First-principles data

formula  symmetry  case  theory  remark  result
Ru(0001) with one hcp-bound O atom per four top-layer Ru atoms (2×2 periodicity)  -  N atom (bonded to 2 C and Hf; N-C 1.45 to 1.46 Å, N-Hf 2.06 Å) of intact adsorbed Hf(NEt2)4, 0.57 nm⁻² coverage  r²SCAN on r²SCAN+rVV10 geometries  a charge-transfer final state, so the main line may lie higher  N Bader charge (core-hole state, incl. hole charge) -1.20 e; adsorbate's uptake of Bader electrons in response to core ionisation (overstates the charge transfer) 0.57
single Mn atom adsorbed at the B step edge (triangular microfacet) of Mg(0001)  -  -  DFT (PBEsol)  the same calculation in r2SCAN+rVV10 missed its lab check on barriers  upper-terrace diffusion barrier (hopping) 0.023 eV; energy barrier for hops parallel to the step, at its lower edge 0.188 eV; energy barrier for an adatom at the upper step edge to hop down to the lower terrace 0.297 eV; Ehrlich–Schwoebel barrier for hopping (step-descent saddle energy minus terrace saddle energy) 0.274 eV; E_ex for descent of the step (from the upper edge) 0.023 eV; E_ES (exchange), descent saddle relative to terrace saddle 0.000 eV
MgO  -  fluorine-for-oxygen substitution next to a nitrogen-for-oxygen substitution, q = +1, S = 1/2, approximately C2 symmetry  r²SCAN on HSE06 geometries  -  summed spin population Σρ(F) 0.00 electrons; summed spin population Σρ(Mg) 0.06 electrons; summed spin population Σρ(N) 0.76 electrons; summed spin population Σρ(O) 0.18 electrons
otherwise H-covered Ge(001)-2×1  -  reaction Ga(C2H5)2* → GaH(C2H5)* + C2H4(g) (β-hydride elimination; the group's β H atom goes to the Ga atom that bore the alkyl) at the two atoms of one dimer (Ge-Ga(C2H5)2 and Ge-H), 2.56 nm² cell  transition-state theory on ωB97M-V//r²SCAN+rVV10 with a CCSD(T) cluster correction  not checked against measurements  log10[k(300 °C)/s⁻¹] 0.2; log10[k(400 °C)/s⁻¹] 2.1; log10[k(500 °C)/s⁻¹] 3.5
gaseous InMe(NEt2)  -  name: (diethylamido)(methyl)indium  G0W0@ωB97X-D3(BJ)//ωB97X-D3(BJ)  not checked against measurements  binding energy of occupied level 7 counted down from the HOMO, degenerate levels counted once 12.3 eV; binding energy of occupied level 8 counted down from the HOMO, degenerate levels counted once 12.8 eV; binding energy of occupied level 9 counted down from the HOMO, degenerate levels counted once 13.3 eV; binding energy of occupied level 10 counted down from the HOMO, degenerate levels counted once 13.5 eV; binding energy of occupied level 11 counted down from the HOMO, degenerate levels counted once 13.8 eV; binding energy of occupied level 12 counted down from the HOMO, degenerate levels counted once 14.1 eV
hexagonal La2O3  P-3m1  Hf on La's site next to interstitial H, charge +2, on the O site with 4 La at 2.37 to 2.45 Å, atom: O with 1 H at 0.99 Å, 5 La at 2.53 to 2.96 Å and 2 O at 2.64 to 2.88 Å, 1.0 Å from the defect  r²SCAN ΔSCF  such values missed their lab check  O 1s BE shift referenced to the same crystallographic site in the pristine host 2.40 eV; O 1s core-level shift with respect to the site-averaged pristine bulk value 2.14 eV; O 1s BE shift due to initial-state effects, relative to the same lattice site in the pristine bulk 1.46 eV; final-state relaxation contribution to the O 1s BE shift from the perfect-lattice value at the same site 0.94 eV
OZn  -  nitrogen-for-oxygen substitution next to a tin-for-zinc substitution, most stable geometry for each charge state  HSE06 hybrid DFT  not checked against measurements  change in defect formation energy at -1.5% volumetric strain under hydrostatic deformation, charge state +1, Fermi level at the VBM 127 meV; change in defect formation energy at +1.5% volumetric strain under hydrostatic deformation, charge state +1, Fermi level at the VBM -123 meV; E_form(ε_biax = -2%) − E_form(ε_biax = 0), (001) plane, q = +1, E_F = E_V 220 meV; E_form(ε_biax = +2%) − E_form(ε_biax = 0), (001) plane, q = +1, E_F = E_V -221 meV; ΔE_form (-1% strain, uniaxial stress ∥ [100], q = +1, E_F at VBM, most stable orientation) 46 meV; ΔE_form (+1% strain, uniaxial stress ∥ [100], q = +1, E_F at VBM, most stable orientation) -16 meV
reaction Ti(N(CH3)2)2Cl2* → Ti(CH3NCH2)(N(CH3)2)Cl2* + H* on Al-terminated γ-TiAl(110) precovered with 6.6 H per nm²  -  A = 1.37 nm²  harmonic transition-state theory on rev-vdW-DF2  this method missed its lab check on clean surfaces' barriers; the layer has a lower arrangement that the search missed; counts from the reactant's rearranged layer; the top may be too high, as its layer is in a higher form than the reactant's; may be too fast, as any rise to the separated fragments isn't counted  log10 of the unblocked reaction probability per gas-surface encounter at 300 °C (no blocking by the layer) -0.2
formation of cyclo[C(CH2CH3)(SiI2)CHCHCHCH]* and I* from cyclo[C(CH2CH3)(SiI3)CHCHCHCH]* on the CoSi2(110) facet with Co/Si termination  -  -  optB88-vdW//rev-vdW-DF2  not checked against measurements  Δ_rE for separately adsorbed species -1.65 eV
aqueous AlF2(H2O)-NHAl(OH)2(H2O) + H3PO4 reaction (Al–N cleavage, AlN cluster model)  -  3 extra explicit H2O, [etchant] = 1 M, incoming ligand coordinates to the metal first  LC-ωPBE-D3(BJ)/SMD//B3LYP-D4  this method missed its lab check; no saddle was found, so a constrained structure stands in for it; includes the metal's uptake of water; the metal may hold too few waters; forms with a further bridge, which can be much lower, were left out  G(TS2) − G(separated reactants) for the Al–N bond-breaking step at 25 °C 9.4 kJ mol⁻¹
intermediate in the aqueous cleavage of the Si-H bond of Si-H on the dimer of a nine-atom cage cut from Si(100) and capped with H (a cluster model of silicon) by NH2O⁻  -  3 further explicit waters, etchant at 1 mol/L, associative path; at this point: adduct  ωB97M-V/SMD//B3LYP-D4  -  Si(central)–H(leaving) Wiberg index 0.88; central Si atomic charge (IAO) 0.36 e; intrinsic atomic orbital (IAO) charge of the departing hydrogen -0.15 e; Wiberg bond order of the new Si–O bond 0.35
Si-terminated TaSi2(10-12) with one Si atom in the surface plane replaced by Nb  -  -  rev-vdW-DF2  this method missed its lab check on pure metals  energy to replace one silicon atom with niobium using the elemental solids as reservoirs 1.83 eV; segregation energy relative to the equivalent site 4.2 Å below the surface (negative if this site is favored) -0.02 eV
MFM capacitor at V = 0 (film: Pca21 Hf0.5Zr0.5O2 (001), both electrodes: VN (111) with V termination)  -  8 cation planes thick, ordered alloy, rock-salt VN strained to fit the film, abrupt single-domain model, polarization counted from cubic fluorite, polarized from bottom to top, with one O moved from the film's outermost layer into the electrode at the bottom interface, one per 79 Å², neutral cell, planes counted from the interface that the polarization points away from  r²SCAN+rVV10  not checked against measurements; an electrode reconstructed; the defect may be spread over several sites  average cation Bader charge in cation layer 1 2.36 e; average cation Bader charge in cation layer 2 2.67 e; average cation Bader charge in cation layer 3 2.67 e; average cation Bader charge in cation layer 4 2.67 e; average cation Bader charge in cation layer 5 2.67 e; average cation Bader charge in cation layer 6 2.67 e
elementary step *CH3OH → *CH3O + *H over Sc/Si-terminated ScSi(010) (lattice parameters ordered c < a < b)  -  -  harmonic transition-state theory on optB88-vdW//rev-vdW-DF2  the same calculation in rev-vdW-DF2 missed its lab check on barriers  decadic logarithm of the forward rate coefficient in s⁻¹ at 200 °C 9.8; decadic logarithm of the forward rate coefficient in s⁻¹ at 300 °C 10.2; decadic logarithm of the forward rate coefficient in s⁻¹ at 400 °C 10.5; log10 of the backward rate constant in site⁻¹ s⁻¹ at 300 °C and unit coverages -3.1; log10 of the reactive sticking coefficient at 300 °C 0.0
aqueous TaO(OH)2-OTaO(OH)2 + H3PO4 reaction (Ta–O cleavage, Ta2O5 cluster model)  -  no further explicit waters, etchant at 1 mol/L, an alternative to the lowest path found, a path on which the metal first binds the new group  ωB97M-V/SMD//B3LYP-D4  this method missed its lab check; the metal has fewer neighbors than in many solids, so may react far more easily than its film; the metal may hold too few waters; ωB97M-V's barriers on metals are below measured ones; forms with a further bridge, which can be much lower, were left out  Gibbs free energy of activation ΔG‡ at 25 °C for the greatest climb from the reactants or any previously reached minimum 77.5 kJ mol⁻¹
Y-doped Σ9 (114)[1-10] symmetric tilt grain boundary in bcc Mo  -  solute on the roomiest Mo site, 0.84 nm² of boundary per solute atom  r2SCAN meta-GGA  this method missed its lab check  segregation energy ΔE_seg from a bulk Mo substitutional site (negative if bound) -2.62 eV
Ti(CH3)Cl3 adsorbed on Si-terminated C54-TiSi2(111) precovered with 17.6 H per nm²  -  1.36 nm² cell  optB88-vdW//rev-vdW-DF2  the same calculation in rev-vdW-DF2 missed its lab check on clean surfaces; the surface itself rearranges; the layer rearranges into a higher form than its reference, and a lower one may exist; it may split as it lands; an adsorbed state may be short-lived; the layer has a lower arrangement that the search missed; the search may have missed a lower arrangement of the layer; may include a further rebuilding of the surface  coverage-induced change in adsorption energy from the clean surface (positive if weaker) 0.52 eV
Al3Sc  Pm-3m, no. 221  L12 phase, uniaxially compressed along [110] with the remaining stresses relaxed to zero  r2SCAN meta-GGA  past the first instability in r2SCAN  transverse strain ε_[001] under an applied compressive strain of 30% 8.5 %
protonolysis reaction Ti(CH3)Cl3(g) + HCOOH(g) → Ti(HCOO)Cl3(g) + CH4(g)  -  -  ωB97X-D3(BJ)  -  activation entropy ΔS‡ at 298 K and 1 bar for the singlet pathway from isolated reactants -182.8 J/(mol K); ΔZPE‡ (singlet, relative to separated reactants) -1.6 kJ mol⁻¹
HfO4Zr  Pc, no. 7  aluminum-for-hafnium substitution next to a tungsten-for-hafnium substitution, polar orthorhombic phase, Hf and Zr in alternate (001) planes, charge -1, spin 1, about C1 symmetry, nucleus: O with 1 W at 1.98 Å and 2 Zr at 2.03 to 2.12 Å, 1.98 Å from the atom with the most spin  HSE06 hybrid DFT  -  a_iso(¹⁷O) 1.40 MHz; ¹⁷O anisotropic HFCC A_aniso (A∥ = A_iso + 2A_aniso) -2.79 MHz; ¹⁷O quadrupole coupling constant -2.46 MHz; asymmetry parameter η 0.51; atomic spin population (Voronoi partitioning) 0.070 electrons; PAW-sphere p spin population of the atom 0.019 electrons
β-N4Si3  -  hafnium-for-silicon substitution next to a magnesium-for-silicon substitution, charge -1, spin 1/2, about Cs symmetry, nucleus: Mg with 4 N at 1.90 to 2.01 Å, part of the defect, 2.01 Å from the atom with the most spin  r²SCAN on HSE06 geometries  the sign means little, as η is near 1  ²⁵Mg nuclear quadrupole coupling constant 13.4 MHz
reaction HfCp2(NH)Cl2* → Hf(HCl)Cp2NCl* on Hf/N-terminated HfN(100)  -  -  harmonic transition-state theory on r²SCAN+rVV10//rev-vdW-DF2  the same calculation in rev-vdW-DF2 missed its lab check on barriers; the path's real top is probably higher; probably too high; only an estimate, as no saddle converged  decadic logarithm of the forward rate coefficient in s⁻¹ at 200 °C -19.6; decadic logarithm of the forward rate coefficient in s⁻¹ at 300 °C -13.6; decadic logarithm of the forward rate coefficient in s⁻¹ at 400 °C -9.4; log10 of the reverse rate constant in s⁻¹ at 300 °C 9.1
amorphous InGaZnO4 with 6.9 OH groups/nm²  -  surface Zn atom (bonded to 4 O; 2.5 Å below the adsorbate-free surface's top heavy atom) beside the adsorbed product of the step O-HfCl3* + H2O → O-HfCl2(OH)* + HCl (earlier: HfCl4 binds at O-H and loses Cl as HCl), 0.86 nm⁻² coverage  r²SCAN ΔSCF on r²SCAN+rVV10 geometries  its lab check passed, but had no case like this; one small patch, and a learned potential made the glass; the surface is metastable, as it has a lower form; its calibration, in a metal, may not carry over; the product may have lower forms  Zn 2p3/2 core-level binding energy (CLBE, from the surface's pre-adsorption vacuum level, aligned to one measured peak) 1025.98 eV
H2 adsorbed on Si-terminated Mo3Si(110) precovered with 8.9 Cl per nm²  -  1.35 nm² cell  r²SCAN+rVV10//rev-vdW-DF2  the same calculation in rev-vdW-DF2 missed its lab check on clean surfaces  adsorption energy, with more negative values meaning stronger binding -0.04 eV
amorphous ternary oxide containing indium and zinc in a mole ratio of 2 to 1  -  In atom (bonded to 6 O; 3.86 Å from the defect) at interstitial H (charge -1; as H on metal; nearest metals In at 1.8 Å, In at 1.8 Å, In at 3.2 Å, In at 3.5 Å and In at 3.6 Å)  r2SCAN meta-GGA  not checked against measurements; a learned potential made the glass; usually not the lowest form at this charge; includes a lasting rearrangement of the glass; without the cell's charged background, about 0.2 eV higher per unit of positive charge; with the core hole its sign may differ  initial-state In 1s binding energy relative to the average for indium in the defect-free film 0.15 eV; initial-state indium 1s core-electron binding energy minus that of the same atom without the defect 0.00 eV
amorphous In-Ga-Zn oxide (In:Ga:Zn = 1:1:2)  -  O atom (bonded to 2 In and 1 Zn; to 3 In without the defect; 2.96 Å from the defect) at interstitial H (charge -1; as H on metal; nearest metals Zn at 1.6 Å, Ga at 1.8 Å, Zn at 2.9 Å, Ga at 3.0 Å and Ga at 3.3 Å)  r2SCAN meta-GGA  such values missed their lab check; a learned potential made the glass; usually not the lowest form at this charge; includes a lasting rearrangement of the glass  ¹⁷O quadrupole coupling constant (C_Q) 5.05 MHz; electric field gradient asymmetry parameter 0.67
the aqueous cleavage of the Si-C bond of Si(OH)2F-CH2SiH3 (a cluster model of SiC or SiCO) by F⁻ with NH4⁺  -  3 further explicit waters, etchant at 1 mol/L, its parts already together, associative path  ωB97M-V/SMD//B3LYP-D4  this method missed its lab check; the change with temperature is unreliable  Gibbs free energy of activation ΔG‡ at 80 °C for the greatest climb from the reactants or any previously reached minimum 159.7 kJ mol⁻¹; per-bond log10 TST rate (rate in s⁻¹) for 1 M preassociated etchant at T = 80 °C -10.8
4H-SiC  P63mc  Ga on Si's site next to O on C's site, in its lowest form at each charge  HSE06 hybrid DFT  not checked against measurements  Ω_rel for q = +1 with E_F at the valence-band maximum 2.4 Å^3; V_rel (q = +1, E_F = CBM) 2.7 Å^3; rate of change of the formation energy with equibiaxial tensile strain in (001), charge +1, Fermi level at the top of the valence band -88 meV/%; linear coefficient of E_f(ε) for uniaxial stress in the [100] direction, ε > 0 in tension, charge state +1, ε_F at the VBM -35 meV/%
diamond(111), with one H on each top C atom  -  recoil ejection of C from the surface, kick along the outward normal to C, 4 C-C bonds to the surface, 1.59 Å below the highest atom, 0.88 nm² cell at 0 K, one trajectory at 25.55 eV recoil  r²SCAN molecular dynamics  -  height gained by the carbon atom after 2.73 fs 0.54 Å; height gained by the carbon atom after 5.81 fs 1.07 Å; height gained by the carbon atom after 8.79 fs 1.51 Å; height gained by the carbon atom after 13.24 fs 2.04 Å; height gained by the carbon atom after 18.89 fs 2.54 Å; height gained by the carbon atom after 27.67 fs 3.02 Å
amorphous organosilicate dielectric (SiCOH) containing one -CH3 group per silicon atom (simulated as Si22C22O33H66)  -  reaction Si-CH3 + CH3OH → Si-OCH3 + CH4 of one molecule with one Si-CH3 bond, post-reaction structure, single representative site, starting from Si-C length 1.86 Å, attacked Si coordination 2 O + 2 C, leaving C coordination 3 H + 1 Si, angles at C of 110, 111 and 112 deg to the bond  r²SCAN+rVV10  the glass is a bond-switching model  internuclear distance r between the attacked silicon and the oxygen of the attacking molecule 1.64 Å
polar orthorhombic HfO2  Pca2_1, no. 29  carbon-for-oxygen substitution next to a scandium-for-hafnium substitution, C1-symmetric defect at the 3-fold O site, q = +2  r2SCAN meta-GGA  -  average distance between the defect C atom and 2 neighboring O atoms 1.405 Å; total magnetic moment (spin contribution) 1 μ_B
isolated W adatom on Ta(110) whose top layer contains Zn at a fraction of 1/4  -  -  DFT (PBEsol)  not checked against measurements; the added element's arrangement is assumed  minimum activation energy for surface diffusion by hopping 1.354 eV; exchange-mechanism migration barrier of the adatom at the surface 0.982 eV